Calculated properties

## RbScSe2 [P63/mmc]
r2SCAN+rVV10 results
effective hole mass parallel to the ab plane: 0.47 m₀

## UTlRbBr₆ [P3̄1c, #163]
r2SCAN+U results
effective hole mass parallel to the ab plane: 4.5 m₀

## BiAuCl6 [P-1]
r2SCAN+rVV10 results
hole effective mass m_h* at 20° from the (001) normal: 4.6 m₀
hole mass 26° off [110]: 8.4 m₀
hole band mass in a direction inclined at 10° to [100]: 16 m₀

## TiNiMg₃₀O₃₂ [P4/mmm, #123]
r2SCAN+U results
hole effective mass along c: 0.79 m₀